Calculated properties

PtAl2 in Fm-3m, No. 225, fluorite-type structure, in compression along [100], other stresses relaxed
functional: r2SCAN
remark: not checked against measurements; approximate; only a few wavevectors were tested
ideal strength (true stress, limited by elastic instability): 15.3 GPa
compressive strain (L_0 − L)/L_0 at the first loss of stability: 10.1 %